DFT results

umangite (Cu3Se2)
functional: DFT (PBEsol)
average DOS within approximately ±0.2 eV of the Fermi level: 0.802 states/eV per atom